| Formula | Space group | System | Functional | Remark | Result |
|---|---|---|---|---|---|
| BaCeN2 | P63/mmc | - | r2SCAN | - | average phonon frequency of the Ba atoms 100 cm^-1; average phonon frequency of the Ce atoms 141 cm^-1; average phonon frequency of the N atoms 288 cm^-1 |
| Ag3P11 | Cm | - | r2SCAN | - | temperature coefficient of the valence band edge at 300 K (fixed lattice) 0.01 meV/K; zero-point shift ΔE_VBM without lattice expansion 4 meV; VBM renormalization at 300 K without thermal expansion 7 meV |
| FeAsS | P21/c | holes | r²SCAN + SOC | The undoped crystal's own electrons and holes change the coefficient by 10 μV/K or more up to 10¹⁸ per cm³ at 600 K and up to 10²⁰ at 900 K, and the second set's often at heavier doping and lower temperature too. Those values, of which some even have their sign reversed, hang on the gap, and on giving electrons and holes the same relaxation time. r2SCAN usually makes a gap too narrow | Seebeck coefficient S at T = 600 K and doping concentration 1e+18 cm⁻³ 622 μV K⁻¹; Seebeck coefficient S at T = 600 K and doping concentration 1e+19 cm⁻³ 623 μV K⁻¹; Seebeck coefficient S at T = 600 K and doping concentration 1e+20 cm⁻³ 428 μV K⁻¹; Seebeck coefficient S at T = 600 K and doping concentration 1e+21 cm⁻³ 231 μV K⁻¹ |
| Sr2PdF6 | Cmce | - | r2SCAN | - | cell volume per atom 15.5 Å³/atom |